{"formula": "CuMgInTe₃", "sg": "C222₁", "xc": "DD-r2SCANH with spin-orbit coupling", "computed band gap [eV]": 1.36}
{"formula": "(114) Mg₃CdTe₄ surface", "sg": "P-4m2", "xc": "r2SCAN+rVV10", "ionization potential [eV]": 5.93}
{"formula": "CuBTeSe", "sg": "Cc", "xc": "HSE06", "lattice thermal conductivity along a at 300 K by the Boltzmann equation in HSE06 [W/(m K)]": 6.89, "lattice thermal conductivity along b at 300 K by the Boltzmann equation in HSE06 [W/(m K)]": 6.95, "lattice thermal conductivity along c at 300 K by the Boltzmann equation in HSE06 [W/(m K)]": 7.18, "free path beyond which half of the heat is carried at 300 K by the Boltzmann equation in HSE06 [nm]": 132.3, "mean lattice thermal conductivity with one isotope of each element at 300 K by the Boltzmann equation in HSE06 [W/(m K)]": 7.40, "share of the heat-carrying phonons' scattering that is by four-phonon collisions at 300 K by the Boltzmann equation in HSE06 [%]": 5.7}
{"formula": "Ag₂SnTe₂S", "sg": "Cmc2₁", "xc": "r2SCAN+rVV10", "ratio of r2SCAN's gap to the mean electron mass [eV/mₑ]": 1.78}